Simulation summary

Calculations on a Zn atom (bonded to 4 O; 2.67 Å from the defect) at an O vacancy holding one H (charge -1; as H on metal; the missing O was bonded to 1 Ga and 2 Zn; nearest metals Ga at 1.8 Å, Zn at 2.0 Å, Zn at 2.7 Å, Ga at 3.0 Å and Ga at 3.3 Å) in amorphous InGaZnO4 quenched at 3 K/ps with r2SCAN (remark: such values missed their lab check; a learned potential made the glass; metals trap two of the electrons, and in HSE06 such forms are almost never as stable as charge +1; includes a lasting rearrangement of the glass) yield a ⁶⁷Zn quadrupole coupling constant (C_Q) of -18.7 MHz and an EFG tensor asymmetry of 0.88.
With r2SCAN, we obtain for a Zn atom (bonded to 5 O; 3.48 Å from the defect) at an O vacancy (charge +2; the missing O was bonded to 2 In and 2 Zn; nearest metals Zn at 1.7 Å, In at 2.6 Å, Ga at 3.0 Å, Zn at 3.1 Å and Zn at 3.2 Å) in amorphous In-Ga-Zn-O (In:Ga:Zn = 1:1:2) (remark: such values missed their lab check; a learned potential made the glass; includes a lasting rearrangement of the glass) a ⁶⁷Zn quadrupole coupling constant (C_Q) of 35.6 MHz and an EFG tensor asymmetry of 0.33.
With LAK on r2SCAN geometries, we obtain for a Zn atom (bonded to 4 O; 2.37 Å from the defect) at an O vacancy holding one H (charge -1; as H on metal; the missing O was bonded to 1 In, 2 Ga and 1 Zn; nearest metals Ga at 1.7 Å, Ga at 1.7 Å, Zn at 1.9 Å, In at 2.6 Å and Ga at 3.2 Å) in amorphous In-Ga-Zn-O (In:Ga:Zn = 1:3:6) (remark: such values missed their lab check; a learned potential made the glass; metals trap two of the electrons, and in HSE06 such forms are almost never as stable as charge +1) a ⁶⁷Zn quadrupole coupling constant (C_Q) of 36.7 MHz.
Calculations on a Zn atom (bonded to 4 O; to 5 O without the defect; 3.94 Å from the defect) at an O vacancy (charge 0; the missing O was bonded to 1 In and 4 Zn; nearest metals Zn at 1.7 Å, Zn at 1.7 Å, In at 2.3 Å, Zn at 2.3 Å and Zn at 2.4 Å) in amorphous In-Zn oxide (In:Zn = 1:5) with HSE06 on r2SCAN geometries (remark: such values missed their lab check; a learned potential made the glass; it may ionize in a larger cell) yield a ⁶⁷Zn quadrupole coupling constant (C_Q) of -12.6 MHz.
Calculations on a Zn atom (neighbours O at 1.94, 1.98 and 2.04 Å; H at 1.72 Å; nearest metal Zn at 2.60 Å; 1.72 Å from the defect) at interstitial H (charge -1; as H on metal; nearest metals Zn at 1.7 Å, Zn at 1.8 Å, Zn at 2.5 Å, Zn at 2.6 Å and Zn at 3.0 Å) in amorphous In-Zn-O with In:Zn = 1:3 with HSE06 on r2SCAN geometries (remark: such values missed their lab check; a learned potential made the glass; usually not the lowest form at this charge; includes a lasting rearrangement of the glass) yield a ⁶⁷Zn quadrupole coupling constant (C_Q) of -15.4 MHz and an EFG tensor asymmetry of 0.78.
Calculations on a Zn atom (bonded to 4 O; 3.76 Å from the defect) at an O vacancy (charge +2; the missing O was bonded to 3 In and 1 Ga; nearest metals In at 2.3 Å, In at 2.3 Å, Ga at 2.5 Å, In at 2.6 Å and In at 3.4 Å) in amorphous In-Ga-Zn-O (In:Ga:Zn = 5:1:3) with LAK on r2SCAN geometries (remark: such values missed their lab check; a learned potential made the glass) yield a ⁶⁷Zn quadrupole coupling constant (C_Q) of -25.9 MHz.